Computed values

wurtzite AlN [P63mc], interstitial Ti, charge +2, 2 unpaired electrons, no free-carrier scattering, 1e20 defects/cm³, averaged over directions
functional: r2SCAN + T-matrix and Boltzmann transport
remark: this method missed its lab check on dopants that give free carriers; the defect's scattering is probably a little low; leaves out scattering by the defect's spin or reorientation
lattice thermal conductivity at 300 K with defect scattering from force-constant changes only (defect mass neglected): 180 W/(m·K)

amorphous gallium zinc oxide with an atomic Ga:Zn ratio of 5:1, Zn atom (bonded to 3 O; 3.90 Å from the defect) at an O vacancy (charge 0; the missing O was bonded to 3 Ga; nearest metals Ga at 1.4 Å, Ga at 1.6 Å, Ga at 2.6 Å, Ga at 3.3 Å and Ga at 3.3 Å)
functional: r2SCAN meta-GGA
remark: not checked against measurements; a learned potential made the glass; includes a lasting rearrangement of the glass; with the core hole its sign may differ
initial-state Zn 1s core-level binding energy shift relative to the Zn average in the defect-free film: 0.12 eV
initial-state Zn 1s core-level binding energy shift relative to the same atom in the defect-free structure: -0.09 eV

In-Ga-Zn oxide (amorphous, 3:1:2 metal atomic ratio), O atom (bonded to 1 In and 2 Ga; 2.80 Å from the defect) at an O vacancy holding two H (charge 0; as two H on metals; the missing O was bonded to 2 In, 1 Ga and 1 Zn; nearest metals In at 2.0 Å, In at 2.2 Å, Ga at 2.3 Å, Zn at 2.8 Å and Ga at 3.3 Å)
functional: r2SCAN meta-GGA
remark: not checked against measurements; a learned potential made the glass; includes a lasting rearrangement of the glass; with the core hole its sign may differ
initial-state O 1s core-level binding energy shift relative to the O average in the defect-free film: 0.25 eV
initial-state O 1s core-level binding energy shift relative to the same atom in the defect-free structure: 0.20 eV

wurtzite gallium mononitride [P6₃mc], Bᵢ, charge +1, no free-carrier scattering, 1e20 defects/cm³, averaged over directions
functional: HSE06 (partly with r2SCAN force constants) + T-matrix and Boltzmann transport
remark: the same calculation in r2SCAN missed its lab check on dopants that give free carriers; the defect's scattering is probably a little low
κ_ph at T = 200 K: 187 W/(m·K)
κ_ph at T = 400 K: 97.6 W/(m·K)
κ_ph at T = 600 K: 69.0 W/(m·K)